crystal; space group; system; functional; remark; work function φ [eV]
Au3SbBi2; -; (100) slab, thickness ≈ 14 Å, indexed as {11-20} in the underlying hexagonal cell, As substituted for the outermost Bi; r2SCAN; -; 4.91
BaYCo4P4(101) surface; P4/mmm, #123; d_slab = 7.0 Å; HISS; -; 4.42
Ti3Co2Cu; P-3m1; (10-10) surface, 3.6 Å film; r2SCAN; doubtful; 3.54
ZrRuIrAl; F-43m; (110) surface, 4.4 Å film; HSE06; -; 4.14
SrRhZn; Pnma; (110) surface, 7.7 Å film; HSEsol+SOC; -; 2.81
Co2Pd(10-10) surface; P-62m, #189; d_slab = 15.5 Å; optPBE-vdW; -; 4.82
MgTi4N5(001) surface; Immm, #71; d_slab = 22.4 Å; HISS; -; 3.14
Y3Pd2Al(110) surface; P4/mmm, #123; d_slab = 9.8 Å; r2SCAN; -; 3.31
SnAsSe3; P6_3mc, #186; freestanding sheet, 1 ML; rev-vdW-DF2; -; 5.35
La8AgCu2(110) surface; C2/m, #12; d_slab = 5.0 Å; HSE06; -; 2.59
Ti5In(10-10) surface; P-62m, #189; d_slab = 17.5 Å; rev-vdW-DF2; -; 3.04
TiTaWRu(110) surface; P4mm, #99; d_slab = 13.3 Å; r2SCAN; -; 4.58